Relaxed structures from a DFT study of the aqueous equilibrium [Y(C2H4NO2)(H2O)6]²⁺ ⇌ [Y(C2H4NO2)(OH)(H2O)5]⁺ + H⁺; ligand, in any protonation state: glycinate

They can include metastable forms and fragments. Learned potentials proposed many of the starting structures.

A dissolved species (2 C, 15 H, 1 N, 8 O and 1 Y atoms, charge +1, singlet), relaxed in B3LYP-D4 in a continuum of water:
27
pbc="F F F"
Y 0.014 -0.431 0.22
N 0.478 1.964 0.845
C -0.474 2.887 0.218
C -1.83 2.217 -0.015
O -1.847 0.937 0.029
O -2.822 2.927 -0.262
H 1.438 2.251 0.645
H 0.379 1.995 1.862
H -0.095 3.173 -0.776
H -0.623 3.817 0.789
O 0.971 -2.54 -0.578
O -1.84 -2.021 0.583
O -1.047 -0.92 -1.99
O 1.316 0.536 -1.628
O 0.042 -0.773 2.371
O 2.397 -0.406 0.867
H 1.763 -2.863 -0.12
H 0.371 -3.301 -0.631
H -2.197 -2.498 -0.182
H -1.696 -2.694 1.267
H -1.044 -1.837 -2.307
H -1.974 -0.635 -2.036
H 1.239 0.095 -2.488
H 2.25 0.775 -1.533
H -0.764 -1.032 2.837
H 2.548 -0.808 1.737
H 3.048 -0.814 0.274

A dissolved species (2 C, 17 H, 1 N, 9 O and 1 Y atoms, charge +1, singlet), relaxed in B3LYP-D4 in a continuum of water:
30
pbc="F F F"
Y -0.074 0.493 -0.952
N 0.594 -0.334 3.064
C 1.392 -1.429 2.508
C 1.854 -1.163 1.08
O 1.59 -0.024 0.57
O 2.446 -2.078 0.463
H 1.189 0.472 3.267
H 0.192 -0.623 3.958
H 0.779 -2.343 2.48
H 2.289 -1.669 3.109
O -2.155 1.755 -1.153
O -1.204 0.52 1.235
O 1.438 -1.186 -1.949
O -1.007 -1.701 -0.339
O 0.631 1.696 -2.623
O 0.587 2.619 0.1
O -1.212 -0.48 -2.932
H -2.901 1.495 -0.588
H -2.523 1.836 -2.047
H -1.553 1.373 1.532
H -0.56 0.212 1.966
H 1.024 -1.874 -2.491
H 1.917 -1.653 -1.221
H -1.207 -2.381 -1
H -1.771 -1.669 0.258
H 0.96 2.597 -2.507
H 0.255 3.427 -0.322
H 0.369 2.713 1.041
H -1.198 0.132 -3.686
H -2.143 -0.73 -2.821

A dissolved species (2 C, 13 H, 1 N, 7 O and 1 Y atoms, charge +1, singlet), relaxed in B3LYP-D4 in a continuum of water:
24
pbc="F F F"
Y -0.07 -0.573 0.105
N 0.388 1.212 -1.588
C 1.722 1.801 -1.409
C 2.168 1.744 0.053
O 1.548 0.91 0.805
O 3.11 2.465 0.429
H 0.27 0.885 -2.55
H -0.33 1.927 -1.446
H 1.789 2.838 -1.771
H 2.455 1.207 -1.98
O -1.591 0.925 1.258
O -1.951 -0.566 -1.421
O -1.645 -2.308 0.822
O 0.689 -1.279 2.292
O 1.047 -1.994 -0.951
H 1.219 -0.637 2.791
H -1.279 -3.2 0.928
H -2.684 -1.142 -1.15
H -2.547 0.759 1.268
H 1.517 -2.678 -1.435
H -1.371 1.259 2.142
H 0.064 -1.665 2.925
H -2.154 -2.142 1.632
H -2.365 0.25 -1.747

A dissolved species (2 C, 15 H, 1 N, 8 O and 1 Y atoms, charge +1, singlet), relaxed in B3LYP-D4 in a continuum of water:
27
pbc="F F F"
Y -0.841 0.234 -0.57
N 1.501 0.611 2.673
C 2.32 -0.492 2.122
C 1.537 -1.287 1.081
O 0.283 -1.08 1.016
O 2.169 -2.065 0.337
H 2.071 1.234 3.256
H 0.74 0.254 3.261
H 2.65 -1.161 2.93
H 3.211 -0.061 1.646
O 0.402 1.689 0.571
O -2.185 -1.779 -0.127
O -2.111 -0.206 -2.651
O -2.683 1.274 -0.071
O 0.564 -1.345 -1.85
O -0.033 1.694 -2.328
H 1.048 1.183 1.848
H 0.422 2.64 0.401
H -1.96 -2.243 0.695
H -3.151 -1.685 -0.119
H -3.036 0.085 -2.62
H -2.145 -1.133 -2.938
H -2.664 2.052 0.503
H 1.058 -1.026 -2.621
H 1.227 -1.759 -1.25
H 0.204 2.602 -2.081
H -0.598 1.768 -3.114

A dissolved species (2 C, 13 H, 1 N, 7 O and 1 Y atoms, charge +1, singlet), relaxed in B3LYP-D4 in a continuum of water:
24
pbc="F F F"
Y -0.065 -0.58 0.1
N 0.389 1.22 -1.581
C 1.723 1.808 -1.398
C 2.171 1.741 0.063
O 1.551 0.902 0.81
O 3.114 2.457 0.442
H 0.27 0.903 -2.545
H -0.329 1.934 -1.43
H 1.788 2.849 -1.751
H 2.455 1.22 -1.975
O -1.584 0.919 1.256
O -1.944 -0.564 -1.432
O -1.645 -2.314 0.805
O 0.692 -1.297 2.284
O 1.058 -1.989 -0.962
H 1.172 -0.644 2.818
H -1.265 -3.184 1.008
H -2.669 -1.157 -1.177
H -2.541 0.761 1.279
H 1.525 -2.667 -1.459
H -1.353 1.271 2.13
H 0.076 -1.741 2.887
H -2.224 -2.105 1.556
H -2.367 0.257 -1.729

A dissolved species with 12 outer waters (2 C, 39 H, 1 N, 20 O and 1 Y atoms, charge +1, singlet), relaxed in B3LYP-D4 in a continuum of water:
63
pbc="F F F"
Y -0.032 0.247 0.067
N 0.267 2.293 1.479
C -0.471 3.457 0.987
C -1.732 3.038 0.24
O -1.802 1.802 -0.11
O -2.601 3.886 -0.024
H 1.251 2.524 1.616
H -0.102 2.023 2.397
H 0.15 4.009 0.264
H -0.747 4.166 1.784
O 0.987 -1.838 -0.811
O -2.087 -1.043 0.379
O -0.896 -0.253 -2.233
O 1.007 1.796 -1.425
O 0.106 -0.716 2.13
O 2.308 0.181 0.714
H 1.172 -2.4 -0.02
H 0.339 -2.357 -1.345
H -2.815 -1.035 -0.295
H -1.928 -2.002 0.554
H -1.158 -1.196 -2.299
H -1.701 0.272 -2.45
H 1.184 1.456 -2.333
H 1.799 2.33 -1.167
H -0.736 -0.745 2.605
H 2.514 0.276 1.669
H 3.114 0.398 0.196
O -3.177 1.252 -2.327
H -2.792 1.601 -1.478
H -3.424 2.018 -2.865
O 3.291 3.151 -0.823
H 3.835 2.332 -0.864
H 3.327 3.429 0.105
O 1.262 0.472 -3.844
H 0.434 0.099 -3.47
H 1.96 -0.136 -3.513
O -1.145 -3.031 -2.07
H -1.414 -3.451 -1.22
H -1.042 -3.748 -2.713
O 4.434 0.645 -0.991
H 4.065 -0.042 -1.603
H 5.316 0.337 -0.735
O 3.068 -1.171 -2.481
H 3.484 -1.959 -2.862
H 2.376 -1.503 -1.856
O 0.882 -3.115 1.58
H 1.502 -3.484 2.224
H 0.603 -2.19 1.913
O -1.546 -3.731 0.562
H -0.668 -3.71 1.019
H -2.096 -4.366 1.043
O -4.168 -1.1 -1.385
H -3.972 -0.26 -1.862
H -4.004 -1.801 -2.035
O -3.207 0.215 2.584
H -2.829 -0.259 1.805
H -3.652 -0.47 3.105
O -1.346 1.632 4.06
H -0.694 0.992 4.383
H -1.991 1.09 3.546
O 2.11 0.276 3.474
H 2.549 -0.442 3.952
H 1.28 -0.137 3.07

A dissolved species with 12 outer waters (2 C, 37 H, 1 N, 19 O and 1 Y atoms, charge +1, singlet), relaxed in B3LYP-D4 in a continuum of water:
60
pbc="F F F"
Y 0.275 -0.176 -0.747
N 1.078 1.012 -2.801
C 2.51 1.32 -2.741
C 2.968 1.499 -1.297
O 2.192 1.057 -0.387
O 4.079 2.031 -1.074
H 0.858 0.481 -3.646
H 0.529 1.875 -2.859
H 2.791 2.209 -3.326
H 3.081 0.469 -3.146
O -0.659 1.546 0.571
O -1.613 0.33 -2.128
O -1.523 -1.638 0.138
O 1.149 -0.981 1.338
O 0.984 -2.021 -1.768
H 1.871 -0.498 1.81
H -1.244 -2.571 -0.036
H -2.5 0.105 -1.768
H -1.633 1.626 0.713
H 1.913 -2.156 -2.002
H -0.213 1.776 1.427
H 1.282 -1.958 1.486
H -1.553 -1.531 1.118
H -1.665 1.27 -2.454
O -0.731 -1.804 -3.895
H -1.194 -1.037 -3.511
H -0.044 -1.983 -3.203
O -3.816 -0.493 -0.714
H -4.595 -1.01 -0.965
H -3.144 -1.125 -0.362
O -0.24 -3.934 -0.521
H -0.525 -4.662 -1.092
H 0.294 -3.291 -1.096
O 4.902 1.806 1.491
H 5.726 1.297 1.458
H 4.61 1.893 0.542
O -1.168 -1.098 2.813
H -1.543 -0.294 3.202
H -0.289 -0.844 2.445
O 1.292 -3.633 1.755
H 0.753 -3.913 0.98
H 0.683 -3.704 2.527
O 0.673 2.16 2.843
H 0.179 1.947 3.649
H 1.477 1.587 2.875
O -3.377 1.765 0.73
H -3.694 0.949 0.271
H -3.841 1.797 1.581
O -1.561 2.898 -2.864
H -1.964 3.118 -3.717
H -2.12 3.352 -2.182
O -3.11 3.977 -0.9
H -2.639 4.647 -0.381
H -3.25 3.224 -0.278
O 2.896 0.523 2.755
H 3.232 0.176 3.595
H 3.669 0.968 2.309
O -0.462 -3.528 3.925
H -0.829 -2.659 3.64
H -1.207 -4.146 3.872

A dissolved species with 12 outer waters (2 C, 41 H, 1 N, 21 O and 1 Y atoms, charge +1, singlet), relaxed in B3LYP-D4 in a continuum of water:
66
pbc="F F F"
Y 0.454 0.134 -0.001
N 1.89 -1.228 3.65
C 2.716 -2.061 2.775
C 2.913 -1.458 1.392
O 2.427 -0.309 1.156
O 3.533 -2.135 0.531
H 2.415 -0.404 3.954
H 1.66 -1.747 4.5
H 2.219 -3.033 2.628
H 3.717 -2.28 3.189
O -1.721 1.122 0.15
O -0.266 -0.207 2.368
O 2.032 -1.058 -1.502
O 0.136 -2.222 0.491
O 0.758 1.654 -1.657
O 0.99 2.19 1.177
O -1.027 -0.829 -1.795
H -2.041 1.827 0.76
H -2.449 0.469 0.06
H -0.485 0.632 2.828
H 0.523 -0.605 2.878
H 1.636 -1.685 -2.149
H 2.67 -1.564 -0.943
H 0.274 -2.99 -0.112
H -0.663 -2.427 1.017
H 1.577 1.546 -2.172
H 0.881 3.001 0.631
H 0.497 2.352 2.013
H -1.266 -0.083 -2.401
H -1.87 -1.106 -1.368
O -2.152 -2.095 2.076
H -2.422 -2.584 2.866
H -1.568 -1.351 2.379
O 0.473 -2.615 -3.148
H -0.222 -2.001 -2.802
H 0.409 -2.605 -4.114
O -3.26 -1.141 -0.212
H -4.198 -1.309 -0.382
H -3.038 -1.584 0.642
O -0.699 2.358 3.331
H -1.45 2.791 2.856
H -0.602 2.805 4.184
O -3.25 3.235 -2.48
H -3.968 2.694 -2.117
H -2.554 2.585 -2.754
O 3.344 0.917 -2.925
H 3.287 0.707 -3.869
H 2.967 0.129 -2.468
O -2.606 3.245 1.646
H -2.448 3.889 0.896
H -3.554 3.276 1.839
O 0.563 4.064 -0.77
H 1.263 4.636 -1.116
H 0.666 3.159 -1.233
O -2.073 4.764 -0.487
H -2.519 4.251 -1.204
H -1.111 4.58 -0.62
O -1.293 1.475 -3.202
H -1.036 1.491 -4.136
H -0.436 1.622 -2.662
O 0.553 -4.399 -1.131
H 0.504 -3.928 -1.997
H -0.165 -5.049 -1.136
O 3.025 -4.84 0.156
H 2.174 -4.761 -0.322
H 3.26 -3.909 0.366

A dissolved species with 12 outer waters (2 C, 41 H, 1 N, 21 O and 1 Y atoms, charge +1, singlet), relaxed in B3LYP-D4 in a continuum of water:
66
pbc="F F F"
Y -0.09 -0.039 -0.15
N 0.619 1.984 1.211
C 0.775 3.167 0.356
C -0.117 3.081 -0.878
O -0.796 2.007 -1.013
O -0.121 4.011 -1.711
H 1.478 1.819 1.739
H -0.111 2.145 1.909
H 1.813 3.229 -0.004
H 0.56 4.114 0.878
O 0.641 -2.292 -0.834
O -2.124 -2.166 2.145
O -2.077 -0.967 -1.329
O 0.427 -0.029 -2.571
O 0.375 -1.073 1.806
O 2.282 0.355 -0.443
H 0.724 -2.959 -0.113
H 0.124 -2.683 -1.577
H -2.321 -2.824 1.463
H -1.17 -1.931 2.009
H -2.74 -1.308 -0.708
H -2.516 -0.201 -1.796
H 0.248 0.79 -3.09
H 0.09 -0.772 -3.097
H 0.241 -0.633 2.667
H 2.715 0.183 0.429
H 2.699 -0.303 -1.04
O -2.101 0.429 1.193
H -2.906 0.806 0.751
H -2.37 -0.448 1.554
O 2.895 0.816 4.352
H 3.439 0.431 5.056
H 3.092 0.281 3.542
O 1.211 -3.538 1.512
H 0.874 -2.634 1.798
H 0.694 -4.196 1.998
O -2.996 1.311 -2.383
H -2.178 1.732 -2.018
H -2.963 1.463 -3.357
O -2.489 1.758 -5.05
H -2.9 2.546 -5.438
H -1.582 2.044 -4.783
O -1.682 1.978 3.496
H -1.933 1.465 2.698
H -1.007 1.406 3.922
O 3.91 -2.992 0.988
H 3.832 -2.719 0.049
H 3.017 -3.34 1.205
O -4.289 1.537 0.011
H -5.085 0.989 0.092
H -4.034 1.486 -0.939
O -0.884 -2.705 -3.043
H -1.553 -2.185 -2.541
H -1.343 -3.487 -3.384
O 0.234 0.185 4.418
H 1.193 0.421 4.5
H 0.04 -0.392 5.171
O 3.033 -0.538 2.009
H 2.07 -0.795 1.969
H 3.506 -1.365 1.758
O -0.024 2.346 -3.98
H -0.1 3.036 -3.278
H 0.705 2.634 -4.55
O 3.256 -1.985 -1.593
H 2.305 -2.219 -1.469
H 3.488 -2.267 -2.491
